First-principles data

r2SCAN gives triclinic Ta2NbO8 in P-1 a mean voltage with Li down to 0.05 V of 0.99 V, a capacity for Li down to 0.05 V of 736 mAh/g and a change of volume with Li down to 0.05 V of 83 %.
r2SCAN predicts that cubic FeSc2S4 in Fd-3m has a mean voltage with Li down to 0.05 V of 0.79 V, a capacity for Li down to 0.05 V of 783 mAh/g and a change of volume with Li down to 0.05 V of 68 %.
r2SCAN gives cubic MnHf2S4 in Fd-3m a mean voltage with Li down to 0.05 V of 0.92 V, a capacity for Li down to 0.05 V of 397 mAh/g and a change of volume with Li down to 0.05 V of 67 %.